{"compound": "Pd2Ni", "space_group": "I4/mmm", "system": "(001) surface, 21.8 Å film", "method": "r²SCAN", "remark": "doubtful: it includes the strain energy of another functional's geometry", "surface energy γ [J/m²]": 1.6}